DFT results

TaRuCo in P63/mmc by MACE-MPA-0 (machine-learned potential) (remark: without LO-TO splitting) → top optical phonon 231 cm-1
K$_2$CaSn$_2$S$_4$ in C2/m by PBEsol (remark: without LO-TO splitting) → top optical phonon 311 cm-1